Calculated properties

* Au2In (P63/mmc): PBE+SOC DOS near EF (about ±0.2 eV) 0.294 states/eV per atom
* PtGe2 (Pnnm, no. 58), +2% equibiaxial strain in (001): DFT-PBEsol DOS near EF (about ±0.2 eV) 0.366 states/eV per atom, total energy per atom referenced to zero strain 10.81 meV atom⁻¹, mean in-plane normal stress in the tension-positive convention 5.326 GPa
* RuSrO3 (Cmcm, no. 63): rSCAN DOS near EF (about ±0.2 eV) 0.557 states/eV per atom
* TaCo (P-6m2): LDA (VWN) DOS near EF (about ±0.2 eV) 1.534 states/eV per atom, average electron speed at the Fermi level 2.745 10⁵ m/s, spin polarisation near the Fermi level -12.35 %, highest spin moment of any atom 0.555 μB